Calculated properties

compound	symmetry	case	method	result
TaW2	P-3m1	-	DFT-r2SCAN	electronic density of states near the Fermi level (within about 0.2 eV) 0.421 states/eV per atom; Fermi-surface average of v$_F$ 7.800 10⁵ m/s
intermetallic FeCoPtNi	Pmmm	uniaxial [001] strain of -0.8%	DFT-PBE	electronic density of states near the Fermi level (within about 0.2 eV) 0.684 states/eV per atom; DOS spin polarization near E$_F$ -41.07 %; largest on-site spin moment 2.886 Bohr magnetons
CGeSi$_6$	P3m1	-	GFN1-xTB (tight binding)	electronic density of states near the Fermi level (within about 0.2 eV) 0.087 states/eV per atom
AuS	Fm-3m	-	DFT-PBE	electronic density of states near the Fermi level (within about 0.2 eV) 0.444 states/eV per atom; Fermi-surface average of v$_F$ 10.25 10⁵ m/s